Simulation summary

ruthenium tetraphosphide [#20]; r²SCAN; hole eff. mass (directional harmonic avg.) 0.384 m_0
CdLiP [#186]; PBEsol; computed band-gap energy 0.39 eV [experimental value: CdLiP (half-Heusler, F-43m): band gap 1.3 eV]
In4BNP4 [Cm]; HISS; computed band-gap energy 0.93 eV
cubic gallium monoarsenide, +3.6% uniaxial strain along [111], other dimensions held; LDA; lowest optical phonon frequency at Γ (imaginary shown as negative) 252.2 1/cm
AgAuSr<sub>2</sub> [#123]; HSE06; DOS within ~0.2 eV of E<sub>F</sub> 0.703 states/eV per atom; average band velocity magnitude at E<sub>F</sub> 5.613 10⁵ m/s; VRH shear modulus G 15.69 GPa; Young's modulus (Voigt–Reuss–Hill average) 40.11 GPa; C11 55.68 GPa; C12 17.62 GPa
Ag<sub>4</sub>BaCaSi<sub>4</sub> [#65]; rMS-RPBEl; average volume per atom 20.5 Å³/atom
CuPt-ordered AlAs<sub>2</sub>Ga; HSE06; computed minimum direct band gap 1.747 eV
AsCu<sub>2</sub>Te [#187]; SCAN; DOS within ~0.2 eV of E<sub>F</sub> 0.450 states/eV per atom; average band velocity magnitude at E<sub>F</sub> 7.914 10⁵ m/s
As<sub>2</sub>BaLi<sub>2</sub>Sr [#164]; N12; ΔE<sub>f</sub> -0.81 eV per atom
BiF<sub>6</sub>Tl [#148]; r²SCAN (remark: doubtful: it relaxed to a cell whose proportions differ from the given one's by over 8%); average volume per atom 17.5 Å³/atom
TiMoRh3Co3 [P-4m2]; SevenNet-0 (machine-learned potential) (remark: without LO-TO splitting); highest Γ-point phonon frequency 213 1/cm
MgSe<sub>2</sub>Zn [#160], +3% biaxial strain in the (0001) plane; PET-OMat-S (machine-learned potential); energy relative to the unstrained structure 12.87 meV per atom; average in-plane stress (tensile positive) 2.607 GPa
LaRu<sub>4</sub>Y [#216]; PBEsol; ΔE<sub>f</sub> -0.12 eV per atom
AgPbSeF [P4/nmm], -1% biaxial strain in the (001) plane; HISS; computed minimum direct band gap 2.727 eV
Zr2N [P-31m]; r²SCAN+D3(BJ); ΔE<sub>f</sub> -1.38 eV per atom
GeIrSi [#31]; LDA; ΔE<sub>f</sub> -0.34 eV per atom